Simulation summary

| Compound | Space group | System | Method | Volume [A^3/atom] |
|---|---|---|---|---|
| NiCu3Al4 | Pmmm, no. 47 | uniaxial strain ε = +1.2% along [100] | DFT-PBEsol | 12.6 |